First-principles data

| Formula | Space group | System | Theory | Remark | Result |
|---|---|---|---|---|---|
| MoN | Pnma | Co migration by the vacancy mechanism, on Mo's site, paired with a vacancy of Mo, axes b < c < a | PBEsol on r2SCAN geometries | the same calculation in r2SCAN missed its lab check; the perfect host can distort, which makes this less sure | activation energy of diffusion at a fixed vacancy concentration 2.35 eV |
| amorphous mixed oxide of indium, gallium and zinc in the atomic proportions 3:2:1 | - | H atom (neighbours Zn at 1.77 Å (which has 5 O), In at 2.19 Å (4 O); nearest O at 2.54 and 2.70 Å) at an O vacancy holding one H (charge 0; as H on metal; the missing O was bonded to 1 In, 2 Ga and 1 Zn; nearest metals In at 1.8 Å, Ga at 2.0 Å, Zn at 2.2 Å, Ga at 2.5 Å and Ga at 3.5 Å) | LAK on r2SCAN geometries | not checked against measurements; a learned potential made the glass; it may ionize in a larger cell; this form is never the stable one in HSE06 | one-third of the trace of the ¹H hyperfine tensor 281 MHz; ¹H hyperfine interaction along the principal axis of weakest coupling 277 MHz; ¹H hyperfine coupling tensor principal component (intermediate in magnitude) 277 MHz; largest-magnitude principal value of the ¹H hyperfine tensor 288 MHz |
| silicon-doped, cation-deficient GaN, hexagonal BN-like polymorph with planarity enforced, 6.25% dopant and 2.08% compensating vacancies on cation sites | - | stress-free, one quasi-random Ga44Si3N48 cell | HSE06 on r2SCAN+rVV10 geometries | not checked against measurements | valence band offset relative to the wurtzite phase (anion-aligned) -0.42 eV; conduction band minimum relative to that of the wurtzite phase, anion-aligned -0.05 eV |
| model SiOCH: methylated a-SiO2, 2.8 Si-CH3 nm⁻², 1.4 OH nm⁻² | - | reaction [CH2O3S]H* + RuO4 → [CH2O3S]ORuO2(OH)* at a full inhibitor layer of methanesulfonic acid (bound by MeSO3H + OH* → CH3SO3* + H2O; 0.7 per nm²), 1.45 nm² cell, gas at 10 Pa | transition-state theory on r2SCAN+rVV10 | not checked against measurements; an unconfirmed saddle; one patch of a glass that a learned potential made; the slab may have a lower form; with estimated vibrations | log₁₀ of the net reaction rate per surface site (s⁻¹) at 150 °C, side reactions ignored -12.7; log₁₀ of the net reaction rate per surface site (s⁻¹) at 250 °C, side reactions ignored -10.2; log₁₀ of the net reaction rate per surface site (s⁻¹) at 350 °C, side reactions ignored -8.5 |